Computed values

crystal & case & functional & remark & reaction barrier measured from the free molecule and the empty glass [eV] & E$_{a}$ (from the molecule's lowest state next to the bond) [eV] \\
\hline
amorphous Si$_{28}$B$_{6}$P$_{4}$O$_{75}$ (BPSG, 3 B : 2 P : 14 Si) & reaction P=O + H2 → P(H)-OH of one molecule with one P=O bond, one typical site, bond length 1.45 Å, first shell of attacked P: O at 1.45, 1.57, 1.57, 1.58 Å, first shell of double-bonded O: 1 P & r2SCAN on r2SCAN+rVV10 geometries & barely checked against measurements; the glass is a bond-switching model; probably about 0.2 eV too low, to judge by coupled cluster on molecules & 2.26 & 2.28 \\